With DFT (r2SCAN), we obtain for PrPd₂Al₃ intermetallic (P6/mmm) a shear modulus of 61 GPa and an elastic modulus of 157 GPa. Calculations on LiPt2Ga4 (R-3m) with DFT (r2SCAN) yield a cell volume per atom of 16 Å³ per atom.